| compound | space group | system | method | γ_surf [J/m2] |
|---|---|---|---|---|
| CsAu2F7 | C2/c, #15 | (001) face, slab thickness = 6.3 Å | DFT (r2SCAN) | 0.11 |